DFT results

Q: What does r²SCAN give for monoclinic ordered Ta0.5Nb0.5N in Pm (uniaxial strain ε = +2% along [100])?
A: The longest Nb–neighbour distance in the first coordination sphere is 2.202 Å and the strain averaged over the two transverse directions is -0.484 %.

Task: estimate the GGA-PBEsol result for monoclinic vanadium niobium oxide (VNbO5) in Pm (+1.6% (001) biaxial strain).
Answer: longest Nb–neighbour distance in the first coordination sphere 2.101 Å and strain along the (001) plane normal -0.350 %

Q: What does GGA-PBE give for monoclinic ordered Ta0.875Nb0.125C in C2/m (+1% (001) biaxial strain)?
A: The longest Nb–neighbour distance in the first coordination sphere is 2.264 Å and the strain along the (001) plane normal is -0.656 %.

Q: What does GGA-PBE give for orthorhombic hafnium niobium oxide (Hf3NbO8) in Pmm2 (uniaxial strain ε = -2.25% along [001])?
A: The longest Nb–neighbour distance in the first coordination sphere is 2.051 Å and the strain averaged over the two transverse directions is 0.235 %.

Q: What does GGA-PBE give for monoclinic zirconium niobium ruthenium silicide (ZrNbRu2Si2) in Pm (uniaxial strain ε = +1% along [100])?
A: The longest Nb–neighbour distance in the first coordination sphere is 3.487 Å and the strain averaged over the two transverse directions is -0.350 %.

Q: What does r²SCAN give for Pb2BiNbO6 in Amm2 (-3% biaxial strain in the (010) plane)?
A: The longest Nb–neighbour distance in the first coordination sphere is 1.900 Å and the strain along the (010) plane normal is 2.878 %.

Q: What does GGA-PBEsol give for R-Nb2O5 (uniaxial strain ε = +2% along [100])?
A: The longest Nb–neighbour distance in the first coordination sphere is 2.231 Å and the strain averaged over the two transverse directions is -0.684 %.

Task: estimate the GGA-PBEsol result for orthorhombic ordered Zr2Ta0.5Nb0.5MoN4 in Fmm2 (+1% (001) biaxial strain).
Answer: longest Nb–neighbour distance in the first coordination sphere 2.214 Å and strain along the (001) plane normal -0.676 %

Task: estimate the GGA-PBE result for orthorhombic VNb3CN3 in Pmm2 (uniaxial strain ε = +1% along [010]).
Answer: longest Nb–neighbour distance in the first coordination sphere 2.262 Å and strain averaged over the two transverse directions -0.225 %

Q: What does GGA-PBE give for monoclinic titanium niobium boride (Ti3NbB4) in Pm (-3.6% (010) biaxial strain)?
A: The longest Nb–neighbour distance in the first coordination sphere is 2.453 Å and the strain along the (010) plane normal is 1.503 %.

Task: estimate the r²SCAN result for TaNb3VN5 in Cm (-1.2% biaxial strain in the (001) plane).
Answer: longest Nb–neighbour distance in the first coordination sphere 2.269 Å and strain along the (001) plane normal 0.725 %

Task: estimate the GGA-PBEsol result for orthorhombic ordered LiTa0.5Nb0.5O3 in Amm2 (at p = 5 GPa).
Answer: longest Nb–neighbour distance in the first coordination sphere 1.964 Å and volumetric change -6.166 %

Q: What does GGA-PBEsol give for orthorhombic hafnium niobium oxide (HfNb3O8) in Cmmm (uniaxial strain ε = +1.6% along [100])?
A: The longest Nb–neighbour distance in the first coordination sphere is 2.060 Å and the strain averaged over the two transverse directions is -0.392 %.

Task: estimate the GGA-PBE result for RuNbO4 in Cmmm.
Answer: longest Nb–neighbour distance in the first coordination sphere 2.017 Å

Task: estimate the DFT-LDA result for monoclinic ordered Ta1.5Nb0.5O5 in Pm (+1.6% (001) biaxial strain).
Answer: longest Nb–neighbour distance in the first coordination sphere 2.164 Å and strain along the (001) plane normal -1.228 %

Q: What does r²SCAN give for monoclinic ordered NbAs0.25P0.75 in C2 (+0.8% (001) biaxial strain)?
A: The longest Nb–neighbour distance in the first coordination sphere is 2.604 Å and the strain along the (001) plane normal is -0.340 %.

Task: estimate the DFT-LDA result for orthorhombic strontium tantalum niobium oxide (SrTaNb2O6) in Amm2 (uniaxial strain ε = -1.6% along [001]).
Answer: longest Nb–neighbour distance in the first coordination sphere 2.171 Å and strain averaged over the two transverse directions 0.340 %

Q: What does PBE+D3(BJ) give for NbWTe4 in Pmn21 (-1.2% biaxial strain in the (100) plane)?
A: The longest Nb–neighbour distance in the first coordination sphere is 2.899 Å and the strain along the (100) plane normal is 0.663 %.

Q: What does GGA-PBEsol give for monoclinic ordered YTa0.5Nb0.5O4 in C2 (uniaxial strain ε = -2.4% along [100])?
A: The longest Nb–neighbour distance in the first coordination sphere is 1.955 Å and the strain averaged over the two transverse directions is 0.804 %.

Task: estimate the r²SCAN result for Nb3TaO8 in C222 (+1% biaxial strain in the (100) plane).
Answer: longest Nb–neighbour distance in the first coordination sphere 2.243 Å and strain along the (100) plane normal -0.724 %

Task: estimate the r2SCAN+D3(BJ) result for monoclinic NbW3S4Te4 in Pm (-1.2% (010) biaxial strain).
Answer: longest Nb–neighbour distance in the first coordination sphere 2.411 Å and strain along the (010) plane normal 0.485 %

Q: What does r²SCAN give for monoclinic tantalum niobium vanadium nitride (TaNbVN3) in Pm (-1.2% (100) biaxial strain)?
A: The longest Nb–neighbour distance in the first coordination sphere is 2.197 Å and the strain along the (100) plane normal is 0.680 %.

Q: What does r²SCAN give for TiNbO4 in Pmma (-0.75% uniaxial strain along [010])?
A: The longest Nb–neighbour distance in the first coordination sphere is 2.075 Å and the strain averaged over the two transverse directions is 0.314 %.

Task: estimate the r²SCAN result for monoclinic ordered NbAs0.75P0.25 in C2 (+0.8% (010) biaxial strain).
Answer: longest Nb–neighbour distance in the first coordination sphere 2.645 Å and strain along the (010) plane normal -0.711 %